Computed values

When Ti2NpLiO8 in C2/m is calculated with r2SCAN shifted to the HSE06 gap with spin–orbit coupling, the real part of the refractive index at 589 nm with the electric field 41° off the a axis is 2.37, the index of refraction for b-polarized light (589 nm) is 2.46 and the index of refraction at 589 nm for light polarized 39° from the c-axis is 2.54.
We ran r2SCAN shifted to the HSE06 gap on CuAg2P2O7 in C2/c and found that its index of refraction along c at a wavelength of 589 nm is 1.81, its index of refraction for b-polarized light (589 nm) is 1.85 and its RI (589 nm, ⊥ bc plane) is 1.85.
When In3HfF7 in Cm is calculated with r2SCAN shifted to the HSE06 gap, the refractive index at 589 nm nearly parallel to a* is 1.87, the index of refraction for b-polarized light (589 nm) is 1.99 and the index of refraction at 589 nm for light polarized 8° from the c-axis is 2.05.
We ran r2SCAN shifted to the HSE06 gap on Sr3SeO6 in Cc and found that its index of refraction at 589 nm for light polarized 33° from the c-axis is 1.88, its index of refraction for b-polarized light (589 nm) is 1.89 and its real part of the refractive index at 589 nm with the electric field 51° off the a axis is 1.89.
When AgYCaS3 in Cmcm is calculated with r2SCAN shifted to the HSE06 gap, the real part of the refractive index for E ∥ a at 589 nm is 2.63, the index of refraction for b-polarized light (589 nm) is 2.60 and the index of refraction along c at a wavelength of 589 nm is 2.58.
When MgBiIO6 in P312 is calculated with r2SCAN shifted to the HSE06 gap with spin–orbit coupling, the ordinary refractive index at 589 nm is 2.25 and the index of refraction along c at a wavelength of 589 nm is 2.28.
Measurements on TiPbO3 (tetragonal, P4mm) find a refractive index of 2.5715 (in the basal plane, 293 K). We ran r2SCAN shifted to the HSE06 gap on TiPbO3 in P21/c and found that its index of refraction for b-polarized light (589 nm) is 2.35, its real part of the refractive index at 589 nm with the electric field 55° off the a axis is 2.41 and its index of refraction at 589 nm for light polarized 32° from the c-axis is 2.43.
We ran r2SCAN shifted to the HSE06 gap on Tl2FePuO8 in P-1 and found that its real part of the refractive index at 589 nm with the electric field 43° off the a axis is 2.26, its index of refraction at 589 nm for light polarized 21° from the c-axis is 2.86 and its refractive index at 589 nm for light polarized at 46° to b is 3.16.
When InSb2S4Cl in C2/m is calculated with r2SCAN+rVV10 shifted to the HSE06 gap, the index of refraction at 589 nm for light polarized 7° from the c-axis is 2.95, the refractive index at 589 nm nearly parallel to a* is 3.63 and the index of refraction for b-polarized light (589 nm) is 3.69.
We ran r2SCAN+rVV10 shifted to the HSE06 gap on C9H19NO7 in P1 and found that its refractive index at 589 nm for light polarized at 48° to b is 1.55, its refractive index n for 589 nm light polarised in a different direction, also at 48° to [010] is 1.59 and its index of refraction at 589 nm for light polarized 34° from the c-axis is 1.61.
We ran r2SCAN+rVV10 shifted to the HSE06 gap on PuTl2Cl6 in C2/m and found that its index of refraction for b-polarized light (589 nm) is 1.99, its real part of the refractive index at 589 nm with the electric field 8° off the a axis is 2.00 and its refractive index at 589 nm nearly normal to the ab plane is 2.06.
When NaHS4 in P-1 is calculated with r2SCAN+rVV10 shifted to the HSE06 gap, the refractive index at 589 nm for light polarized at 34° to b is 2.02, the real part of the refractive index at 589 nm with the electric field 38° off the a axis is 2.59 and the index of refraction at 589 nm for light polarized 43° from the c-axis is 3.96.